Li2F(11-20) surface [P-3m1, trigonal], 7.2 Å film by r2SCAN -> vacuum work function 2.72 eV